DFT (r2SCAN) run on wurtzite ZnO in P63mc, Ta on Zn's site, charge +3 (remark: such values missed their lab check, which had only other elements) finished: ΔEB(Zn 2p) w.r.t. perfect bulk (initial-state approx., 1 atom, 3.1 Å from defect center) = 1.68 eV, initial-state Zn 2p core-level shift (CLS) in binding energy vs. pristine bulk, mean over 2 atoms 3.2 Å from the defect centre = 1.68 eV, initial-state Zn 2p core-level shift (CLS) in binding energy vs. pristine bulk, mean over 6 atoms 3.4 Å from the defect centre = 1.36 eV, ΔEB(Zn 2p) w.r.t. perfect bulk (initial-state approx., 1 atom, 3.5 Å from defect center) = 1.37 eV, ΔEB(Zn 2p) w.r.t. perfect bulk (initial-state approx., 1 atom, 5.4 Å from defect center) = 1.83 eV
DFT (r2SCAN) run on InGaZnO4 in P2/m, silicon-zinc pair (Si_Ga–Zn_Ga), Ga/Zn row ordering, q = 0 (remark: such values missed their lab check, which had only other elements) finished: ΔEB(Zn 2p) w.r.t. perfect bulk (initial-state approx., 1 atom, 1.6 Å from defect center) = -0.08 eV, ΔEB(Zn 2p) w.r.t. perfect bulk (initial-state approx., 1 atom, 2.8 Å from defect center) = 0.04 eV, ΔEB(Zn 2p) w.r.t. perfect bulk (initial-state approx., 1 atom, 2.9 Å from defect center) = -0.21 eV, ΔEB(Ga 2p) w.r.t. perfect bulk (initial-state approx., 1 atom, 3.6 Å from defect center) = -0.20 eV, zinc 2p initial-state core-level shift (CLS) in binding energy with respect to the pristine crystal, for the one atom with the lower value among 2 inequivalent types 4.3 Å from the center of the defect = -0.27 eV, Zn 2p BE shift vs. defect-free bulk in the initial-state approximation (single atom 4.3 Å from the defect centre, higher-valued of 2 environments at this distance) = 0.28 eV